We ran MS-B86bl on a (100) slab of SrAu5Zn (~11 Å thick, outermost Au replaced by Pt) (remark: doubtful) and found that its mean density of states in a window of roughly ±0.2 eV centred on EF is 0.305 states/eV per atom.
When copper at the nickel position (site 1 of 2) in Mn3Fe3Co2Ni2 (P4mm) (12.5% Cu substitution) is calculated with DFT-PBEsol (remark: doubtful), the mean density of states in a window of roughly ±0.4 eV centred on EF is 1.327 states/eV per atom, the DOS spin polarization near EF is 11.18 %, the total spin magnetic moment of the cell is 32.89 μ_B and the largest local magnetic moment (spin contribution) is 2.245 μ_B.
When a neutral Pt vacancy in W3Mo3RhPt (P-4m2) (32-atom cell, from the pure elements) is calculated with DFT (r2SCAN), the defect formation enthalpy ΔHf is 4.2 eV.
When Sr4Cu4ScAl3N4 (I4mm) is calculated with DFT-PBEsol, the theoretical Eg is 0.0 eV.